Calculated properties

crystal & symmetry & system & theory & remark & A_iso(¹³C) [MHz] & ¹³C anisotropic hyperfine parameter b (A∥ = a + 2b) [MHz] & atomic spin population (Voronoi partitioning) [electrons] & atomic s spin population ρ_s (PAW sphere) [electrons] & site-projected net spin of p character (PAW sphere) [electrons] \\
\hline
4H-CSi & P63mc & F in an interstitial position adjacent to Si-site P, 4H polytype, charge +1, spin 1/2, on the quasi-cubic site of Si, about C1 symmetry, nucleus: C with 1 P at 1.80 Å and 3 Si at 1.89 to 1.93 Å, 2.65 Å from the atom with the most spin & DFT-HSE06 & this charge is never the stable one & 15.6 & 2.88 & 0.024 & 0.002 & 0.012 \\